DFT results

[r2SCAN+U, averaged at 300 K] orthorhombic LiNiMnO4 in #74: mean hole mass = 1.97 mₑ